GGA-PBE gives the (1 0 0) ScNbB₂ surface [Pmn2₁, no. 31] (thickness t = 9.5 Å) a surface energy of 2.5 J/m².
GGA-PBE gives a (0001) surface slab of Mn₃Ir (thickness: approx. 8 Å) a lattice constant a of 5.167 Å, a mean distance to the nearest neighbour of 2.379 Å and a height between the outermost atoms of 6.062 Å.
PBE+D3(BJ) predicts that Sc₄Se₃Te₃ [P2/m, no. 10] has a computed band gap of 0.4 eV.
GGA-PBEsol predicts that aluminum incorporated on the germanium sublattice (site 2 of 2) in 4H-germanium carbide (doped at 1 in 16, biaxially strained by -2% in the (0001) plane) (remark: doubtful) has a net spin moment of the cell of 0.100 μB and a largest spin moment on one atom of 0.008 μB.
GGA-PBE predicts that a freestanding sheet of VSnSe₃S has a magnetic moment of 0.1 μB per atom.
optB88-vdW predicts that the (1 0 0) rhodium germanide surface [Pnma, no. 62] (thickness t = 5.7 Å) (remark: doubtful) has a work function of 4.9 eV.
GGA-PBE predicts that the (010) surface of Cd3SeTe2 [Imm2] (20.6 Å film) has a mean distance to the nearest neighbour of 2.730 Å, a distance between the film's outermost nuclei of 18.70 Å and a shortest distance between two atoms of 2.631 Å.
r²SCAN predicts that a substitutional gold dopant in nickel (1-in-27 replacement) (remark: doubtful: it includes the strain energy of another functional's geometry) has a substitution energy of 0.8 eV.
PET-OMat-S (machine-learned potential) predicts that silicon incorporated on the aluminum sublattice in Mg₂AlNbO₆ [R3, no. 146] (1-in-4 replacement) has a substitution energy of 1.4 eV.
DFT-LDA predicts that a sheet of TiSeTe [P3m1] (5 layers) (remark: doubtful) has a work function of 5.1 eV.
GGA-PBE gives W4NbMoC6 [Cm] (remark: doubtful: it includes the strain energy of another functional's geometry) an energy of mixing from W2MoC3 and W2NbC3 in the Cm structure of -1.380 meV/atom.
GGA-PBEsol predicts that a neutral missing aluminum atom in InAlNSb [P3m1, no. 156] (supercell size: 36 atoms, reference: pure elements) (remark: doubtful) has a formation energy of 1.1 eV.
rVV10 predicts that the (010) surface of In2GaAsSb2 [Imm2] (20.2 Å film) (remark: doubtful: it includes the strain energy of another functional's geometry) has a surface energy of 0.5 J/m².
DFT-LDA predicts that zinc incorporated on the germanium sublattice in TiGeSi [F222, no. 22] (1-in-12 replacement) has a density of states within about 0.4 eV of the Fermi level of 0.424 states/eV per atom.
GGA-PBE gives iron incorporated on the tin sublattice in cubic barium tin oxide (14.3% Fe-doped) a net spin moment of the cell of 4 μB and a largest spin moment on one atom of 3.374 μB.
MACE-MPA-0 (machine-learned potential) predicts that Sb₄SeTe₅ [Cm, no. 8] (remark: without LO-TO splitting) has a highest zone-center phonon of 174 cm⁻¹.
PET-OMat-S (machine-learned potential) gives a neutral missing calcium atom (4-fold site) in Ca₃SnH₂ [Cmcm, no. 63] (supercell size: 24 atoms, reference: pure elements) a formation energy of 2.8 eV.
PW91 gives a neutral Hf vacancy in HfO2 [P42/nmc] (24-atom cell) a net spin moment of the cell of 4 μB and a largest spin moment on one atom of 0.704 μB.
GGA-PBE predicts that the (0 0 1) tin(IV) selenide surface [Fd3̄m, no. 227] (thickness t = 8.3 Å) has a surface energy of 0.2 J/m².
GGA-PBEsol gives a neutral missing oxygen atom in nickel(II) oxide [R3̄m, no. 166] (nickel-rich, 28 atoms/cell) a formation energy of 1.1 eV.
vdW-DF-cx predicts that the (1 1 1) L12 Fe₃Pt surface [Pm3̄m, no. 221] (thickness t = 6.5 Å) has a magnetic moment of 2.3 μB per atom.
GGA-PBE predicts that Ga₄Al₃InSb₈ [R3m, no. 160] (remark: doubtful: it includes the strain energy of another functional's geometry) has a formation energy of -0.1 eV per atom.
GGA-PBE gives PdNiGe₂ [Pmn2₁, no. 31] a density of states within about 0.4 eV of the Fermi level of 0.334 states/eV per atom.
HSE06@PBE predicts that ZrHfO₄ [P2/c, no. 13] has a computed band gap of 6.1 eV.
GGA-PBE predicts that the (11-20) surface of Nb2C [P-3m1] (12.5 Å film) has a surface energy of 3.0 J/m².
r²SCAN predicts that bismuth incorporated on the germanium sublattice in GeSi₇ [Amm2, no. 38] (1-in-4 replacement) has a lattice constant a of 3.889 Å, a lattice constant b of 7.778 Å, a lattice constant c of 10.99 Å, a mean distance from the doped site to its 4 nearest neighbours of 2.634 Å and a change in volume per atom of 1.843 %.
GGA-PBE gives W₃MoO₁₂ [P4, no. 75] a lattice constant a of 5.309 Å and a lattice constant c of 8.050 Å.
HSE gives the (101̄0) Pb₂SnSeTe₂ surface [P3̄m1, no. 164] (thickness t = 11.8 Å) a computed smallest direct gap of 0.879 eV.
GGA-PBE gives the (0 0 1) gamma-TaNO surface (thickness t = 19.2 Å) (remark: doubtful: it includes the strain energy of another functional's geometry) a surface energy of 1.1 J/m².
DFT-LDA predicts that a sheet of HfZrS4 [P2/m] (1 layer) has an ionization energy of 6.5 eV.
PBEsol+D3(BJ) predicts that the (0 0 1) indium monoselenide surface [Pnnm, no. 58] (thickness t = 6.2 Å) (remark: doubtful) has a computed band gap of 0.7 eV. In the lab, bulk InSe (γ, R3m) shows a band gap of 1.25 eV (single crystal, 298 K, PL peak energy, exfoliated multilayer flake about 20 nm thick, photoluminescence).
PBE+D3(BJ) predicts that TaNbSe₂Te₂ [P6̄m2, no. 187] has a lattice constant a of 3.511 Å and a lattice constant c of 13.10 Å.